{"formula": "YSiTe3", "sg": "R-3", "xc": "r2SCAN+rVV10", "bulk modulus B0 [GPa]": 23}
{"formula": "wurtzite CdSe", "xc": "r2SCAN+rVV10", "bulk modulus B0 [GPa]": 54, "experimental value": "bulk modulus = 53 GPa"}
{"formula": "hexagonal AgSrBa2AsTe2", "sg": "P6_3/mmc", "xc": "r2SCAN+rVV10", "bulk modulus B0 [GPa]": 41}
{"formula": "ZnAl3GeN5", "sg": "Cm", "xc": "r²SCAN", "bulk modulus B0 [GPa]": 200}
{"formula": "triclinic Ga3InS5", "sg": "P1", "xc": "r2SCAN+rVV10", "bulk modulus B0 [GPa]": 28}
{"formula": "monoclinic LuGdSiO5", "sg": "P2_1/c", "xc": "r²SCAN", "bulk modulus B0 [GPa]": 144}
{"formula": "rhombohedral AcTlTe2", "sg": "R-3m", "xc": "r2SCAN+rVV10", "bulk modulus B0 [GPa]": 31}
{"formula": "orthorhombic HgMg3B6O13", "sg": "Cmc2_1", "xc": "r²SCAN", "bulk modulus B0 [GPa]": 175}
{"formula": "tetragonal BeZnF4", "sg": "I4_1/amd", "xc": "r²SCAN", "bulk modulus B0 [GPa]": 124}
{"formula": "monoclinic MnHgTe3O12", "sg": "P2_1/c", "xc": "r2SCAN+U", "bulk modulus B0 [GPa]": 61}
{"formula": "monoclinic TiZnN2", "sg": "Cm", "xc": "r2SCAN+rVV10", "bulk modulus B0 [GPa]": 171}
{"formula": "tetragonal Ca3CsSiAs", "sg": "P4/nmm", "xc": "r²SCAN", "bulk modulus B0 [GPa]": 28}
{"formula": "trigonal NiSr2F6", "sg": "P-3", "xc": "r2SCAN+U+rVV10", "bulk modulus B0 [GPa]": 90}
{"formula": "cubic In2Y6N", "sg": "Fm-3m", "xc": "r2SCAN+rVV10", "bulk modulus B0 [GPa]": 65}
{"formula": "monoclinic CoZnK2O4", "sg": "Pc", "xc": "r²SCAN", "bulk modulus B0 [GPa]": 53}
{"formula": "β-Nb2N", "xc": "PBEsol", "bulk modulus B0 [GPa]": 277}
{"formula": "orthorhombic SnLa2O", "sg": "Cmcm", "xc": "r²SCAN", "bulk modulus B0 [GPa]": 66}
{"formula": "rhombohedral Ru8Ag8O27", "sg": "R3m", "xc": "r²SCAN", "bulk modulus B0 [GPa]": 151}
{"formula": "cubic InPtZr", "sg": "F-43m", "xc": "r²SCAN", "bulk modulus B0 [GPa]": 132}
{"formula": "hexagonal TiHfC", "sg": "P6_3/mmc", "xc": "PBEsol", "bulk modulus B0 [GPa]": 153}
{"formula": "rhombohedral Au5Ta6C4", "sg": "R-3m", "xc": "r²SCAN", "bulk modulus B0 [GPa]": 213}
{"formula": "hexagonal Fe3Ta2Si", "sg": "P6_3/mmc", "xc": "r²SCAN", "bulk modulus B0 [GPa]": 200}
{"formula": "rhombohedral Ta2Zn2KF15", "sg": "R-3c", "xc": "r²SCAN", "bulk modulus B0 [GPa]": 21}
{"formula": "orthorhombic PdNiV2Ti4", "sg": "Pmmm", "xc": "r²SCAN", "bulk modulus B0 [GPa]": 145}
{"formula": "tetragonal Be4HgTe5", "sg": "I-4", "xc": "r²SCAN", "bulk modulus B0 [GPa]": 55}
{"formula": "rhombohedral DyTlTe2", "sg": "R-3m", "xc": "r2SCAN+rVV10", "bulk modulus B0 [GPa]": 37}
{"formula": "tetragonal MgLi2Br4", "sg": "I4/mmm", "xc": "r2SCAN+rVV10", "bulk modulus B0 [GPa]": 29}
{"formula": "rhombohedral InPtPdLi2", "sg": "R3m", "xc": "r²SCAN", "bulk modulus B0 [GPa]": 93}
{"formula": "arsenopyrite-type RuSbS", "xc": "r²SCAN", "bulk modulus B0 [GPa]": 143}
{"formula": "tetragonal Zn3Na6Si3Se8S4", "sg": "I-42m", "xc": "r2SCAN+rVV10", "bulk modulus B0 [GPa]": 36}
{"formula": "orthorhombic Ti4AlGe2AsO16", "sg": "Pmma", "xc": "r2SCAN+rVV10", "bulk modulus B0 [GPa]": 244}
{"formula": "hexagonal SnAuEr", "sg": "P6_3mc", "xc": "r²SCAN", "bulk modulus B0 [GPa]": 89}